Cu₂Al₃ [P-3m1, no. 164] by WC → electronic density of states near the Fermi level (within about 0.2 eV) 0.281 states/eV per atom